- OH-terminated α-cristobalite SiO₂(101) bearing 4.9 single Si–OH groups per square nanometer, Y atom (in Cl3H2HfO2Y; bonded to 2 O, and to 4 O of the surface) of the adsorbed product of the step Y-O-H* + HfCl4 → Y-O-HfCl3* + HCl (earlier: YCp3 binds at O-H and loses Cp as CpH, then H2O replaces the grafted group's Cp with OH, releasing CpH (twice)), adsorbed at a surface density of 0.61 × 10¹⁴ per cm²: PBEsol ΔSCF on r2SCAN+rVV10 geometries (remark: not checked against measurements; one OH had gained or lost an atom beforehand, which the equation doesn't show; the product may have lower forms; less sure for a transition metal in a compound) core-level Y 3d5/2 binding-energy shift (relative to Y bonded to 15 C in gaseous YCp3) 0.76 eV
- IrAl (Pm3̄m), freestanding nanowire (growth direction [100], diameter 0.83 nm), 12 atoms per unit cell, composition Al₆Ir₆: DFT (r2SCAN) (remark: not checked against measurements) formation energy per atom relative to the parent bulk crystal at 0 K 1.041 eV atom⁻¹, effective surface energy γ_eff at 0 K (excess energy per nominal area) 2.57 J/m²
- HfO₂ (polar orthorhombic Pca2₁) doped with Gd on 12.5% of the cation sublattice and charge-balanced by vacancies on 3.12% of O sites, (111) film with εxx = εyy = +2% in the film plane, one quasirandom Hf₂₈Gd₄O₆₂ supercell, monodomain, index 1 for the long axis, index 3 for the polarization direction relative to fluorite: r2SCAN+rVV10 (remark: not checked against measurements) stiffness coefficient C44 60 GPa, stiffness coefficient C55 49 GPa, stiffness coefficient C66 79 GPa
- the gas-phase reaction Ti(OMe)4 + NH3 → Ti(NH2)(OMe)3 + MeOH: ωB97M(2)//PBE0-D3(BJ) (remark: not checked against measurements; the saddle lies below the separated products; the barrier from the reactants' complex may be much higher) ΔH‡ (298 K), one step, relative to separated reactants 51.0 kJ/mol
- c-C(CHCH₂)CHCHCHCHCH/Mo(321): optB88-vdW//rev-vdW-DF2 (remark: the same calculation in rev-vdW-DF2 missed its lab check) adsorption energy E_ads (negative = bound) -3.63 eV, ΔE_form (ref. CH₄(g) and H₂(g)) 5.16 eV
- Cl-terminated (1̄11) surface of monoclinic HfO₂ with 9.2 Cl atoms per nm², reaction HfBr2* + 2 Cl* → Hf vacancy + HfCl2Br2(g) at a top Hf atom (originally bonded to 4 O and 3 Cl), 1.31 nm^2 surface supercell: rev-vdW-DF2//r2SCAN+rVV10 (remark: not checked against measurements; includes the strain of a crowded layer; may include a rearrangement of the surface) energy to desorb the etch product 1.14 eV
- hexagonal wurtzite Al₀.₆₇Sc₀.₃₃N with a cation-site Ti fraction of 4.17% and an anion-site C fraction of 4.17%, no applied stress, one SQS realization with cell contents Al₃₀Sc₁₆Ti₂C₂N₄₆: r2SCAN+rVV10 longitudinal bulk acoustic wave velocity along the c axis, open circuit 8.66 km/s
- NaSn₂As₂ (R3̄m), r2SCAN-relaxed structure: LAK + Boltzmann transport with a constant mean free path (remark: not checked against measurements; without dispersion, so weakly bound layers or chains may lie too far apart) orbital MR (B ⊥ I, Bλ = 100 T nm, three-axis average) 0.90 %, orbital MR (B ⊥ I, Bλ = 1000 T nm, three-axis average) 39 %, orbital contribution to the longitudinal magnetoresistance at Bλ = 100 T nm, averaged over x, y and z 0.48 %, orbital contribution to the longitudinal magnetoresistance at Bλ = 1000 T nm, averaged over x, y and z 18 %